{"compound": "α-cristobalite SiO2(101) surface with 4.9 single silanol groups/nm²", "system": "reaction O-SiH2Me* + NH3 → O-SiHMe(NH2)* + H2 (co-reactant's ligand exchange; following O-H* + SiH3Me → O-SiH2Me* + H2; the grafted Si is bonded to one O of the surface), lateral cell size 1.63 nm²", "method": "r²SCAN+rVV10", "highest occupied level of the slab (before the step, relative to vacuum) [eV]": -7.92, "lowest unoccupied level of the slab (before the step, relative to vacuum) [eV]": -1.47, "change in the cell's outward dipole (at the transition state, from the surface before the step) [e Å]": 0.49}